Calculations on interstitial H in a stack of orthorhombic Hf0.5Zr0.5O2 between TiN(111) electrodes (2.6 Å deep in the electrode from interface 1, areal density 6.3×10¹³ cm⁻²) with LAK (remark: one site in one model; the oxide holds a little charge at the Fermi level; only its sign was checked against measurements) yield a ΔΦ_B,n (> 0 when the effective work function increases) of 0.00 eV.